DFT results

When Bi incorporated on the Sb sublattice (Bi_{Sb}) in CaMn2Sb2 (space group P-3m1) (1-in-12 replacement) is calculated with DFT-PBEsol (remark: doubtful: it includes the strain energy of another functional's geometry), the substitution energy is 0.6 eV.

When a sheet of SnPtS4 (space group C2/m) (3-layer-thick film) is calculated with PBE+D3(BJ), the cleavage energy is 0.4 J/m2.